Computed values

formula & space group & system & theory & remark & result \\
\hline
Pb & Fm-3m, no. 225 & twin lamella with a thickness of 3d (d = interplanar spacing) on (111), for the two interfaces together & RPBE on r2SCAN geometries & not checked against measurements & planar fault energy 42.1 mJ/m² \\
low quartz (SiO$_{2}$) & - & C substitutional on O adjacent to a Sn substitutional on Si, charge +1, spin 1/2, about C1 symmetry, nucleus: Si with 4 O at 1.60 to 1.68 Å, 2.87 Å from the atom with the most spin & hybrid DFT (HSE06) & this charge is never the stable one; the isotropic part lacks core polarization & Si-29 contact hyperfine constant -17.4 MHz; ²⁹Si anisotropic hyperfine parameter b (with A∥ = a + 2b) -2.20 MHz \\
H transfer to the surface, SiH$_{3}$OC(CH$_{3}$)(CHC(CH$_{3}$)(O))* → SiH$_{2}$OC(CH$_{3}$)(CHC(CH$_{3}$)(O))* + H*, on Cu(111) & - & - & RPBE//rev-vdW-DF2 & it probably has a faster way to split & E$_{TS}$ − E(gas-phase reactant) 0.93 eV \\
(210)-oriented WSi$_{2}$ surface & - & C11b structure, unreconstructed, vicinal to (110) & r2SCAN+rVV10 on rescaled PBEsol geometries & not checked against measurements & WF 4.76 eV \\
Al-doped m-ZrO$_{2}$ (P21/c), 12.5 cat% Al, with 3.12% compensating O vacancies & - & fully relaxed, single Zr$_{28}$Al$_{4}$O$_{62}$ SQS & HSE06 on r2SCAN+rVV10 geometries & not checked against measurements & computed E$_{gap}$ (counting any defect levels) 5.26 eV \\
H-for-Se substitution in a freestanding 2H-phase MoSe$_{2}$ monolayer & - & - & hybrid DFT (HSE06) & such values missed their lab check & ε(+1/0) − E$_{v}$ 0.49 eV; donor ionization energy (+1/0) 1.49 eV; ε(+1/0) − E$_{vac}$ -5.23 eV; acceptor ionization energy (0/−1) 1.34 eV; E$_{c}$ − ε(0/−1) 0.63 eV; ε(0/-1) − E$_{vac}$ -4.38 eV \\
one Hf atom on free-standing monolayer 1H-MoS2 with a vacancy of one Mo and all its six S neighbours & - & at the transition state for passing through & r2SCAN+rVV10 & the spin state depends on the k-mesh & m$_{Hirshfeld}$(Hf) 0.32 μB; M$_{tot}$ 2 μB \\
the Σ33 (225)[1-10] symmetric tilt grain boundary in diamond-cubic Si & - & - & hybrid DFT (HSE06) & not checked against measurements & work of separation per unit area 2.58 J/m^2 \\
C & Fd-3m, no. 227 & substitutional Nb atom, ground-state structure at each charge state q & hybrid DFT (HSE06) & - & acceptor ionization energy (0/−1) 3.69 eV; ∂(ε(0/-1) − E$_{VBM}$)/∂P 2 meV/GPa; shift per unit pressure of the (0/-1) trap depth measured from the conduction band edge, E$_{C}$ − E$_{T}$ 3 meV/GPa \\
CH$_{3}$C(CH)O* → CH$_{3}$C(C)O* + H* on Co(0001) & - & - & r2SCAN+rVV10//rev-vdW-DF2 & the same calculation in rev-vdW-DF2 missed its lab check & barrier height from the adsorbed reactant to the transition state 1.18 eV \\
amorphous mixed oxide of indium, gallium and zinc in the atomic proportions 1:3:2 & - & Ga atom (with a share of the trapped electrons; neighbours O at 1.87, 1.88 and 1.90 Å; nearest metal Ga at 2.57 Å; 1.66 Å from the defect) at an O vacancy (charge 0; the missing O was bonded to 3 Ga; nearest metals Ga at 1.4 Å, Ga at 1.7 Å, Ga at 1.9 Å, Zn at 3.5 Å and Zn at 3.5 Å) & LAK ΔSCF on r2SCAN geometries & not checked against measurements; a learned potential made the glass & XPS chemical shift ΔE$_{b}$ of the Ga 2p level relative to its mean in the defect-free film -0.67 eV \\
La,Ce-codoped t-ZrO$_{2}$ (P42/nmc) with 6.25% La and 3.12% Ce on the cation sublattice and 1.56% of O sites vacant for charge compensation & - & fully relaxed, single Zr$_{29}$La$_{2}$CeO$_{63}$ SQS & r2SCAN+rVV10 & this method missed its lab check & relative energy with respect to the ferroelectric Pca2_1 phase -3.7 meV per formula unit \\
α-Al2O3 & R-3c & C on O's site, charge +1, spin 1/2, about C1 symmetry, nucleus: Al with 5 O at 1.81 to 2.06 Å, 2.41 Å from the atom with the most spin & r2SCAN on HSE06 geometries & this charge is never the stable one; the isotropic part lacks core polarization & ²⁷Al isotropic hyperfine coupling constant 10.4 MHz; ²⁷Al dipolar hyperfine coupling b (A$_{∥}$ = a$_{iso}$ + 2b) 4.97 MHz \\
Cl scission step SiCl$_{3}$OC(CH$_{3}$)(CHC(CH$_{3}$)(O))* → SiCl$_{2}$OC(CH$_{3}$)(CHC(CH$_{3}$)(O))* + Cl* on the Si termination of NiSi$_{2}$(111) & - & - & harmonic transition-state theory on RPBE//rev-vdW-DF2 & a lower, chelated state may have been missed & log₁₀ of the forward rate constant k$_{f}$ (s⁻¹) at 200 °C -0.1; log₁₀ of the forward rate constant k$_{f}$ (s⁻¹) at 300 °C 2.1; log₁₀ of the forward rate constant k$_{f}$ (s⁻¹) at 400 °C 3.7 \\
amorphous gallium zinc oxide (2:1 Ga:Zn) with one O replaced by Cl & - & site: O, original bonds: O–Ga 1.86 Å, O–Ga 1.92 Å, O–Ga 2.02 Å & HSE06 (relaxed in HSE06) & a learned potential made the glass; not checked against measurements; one site in one model & E$_{c}$ − ε(+1/−1) -0.01 eV \\
La$_{7}$Ni$_{16}$ & I-42m, no. 121 & relaxed using the r2SCAN functional & HSE06 + Boltzmann transport with a constant mean free path & not checked against measurements & transverse orbital magnetoresistance ratio averaged over three axes for field times mean free path of 100 T nm 3.3 %; transverse orbital magnetoresistance ratio averaged over three axes for field times mean free path of 1000 T nm 82 %; longitudinal orbital magnetoresistance Δρ/ρ at Bℓ = 100 T nm, averaged over three axes 1.6 %; longitudinal orbital magnetoresistance Δρ/ρ at Bℓ = 1000 T nm, averaged over three axes 25 % \\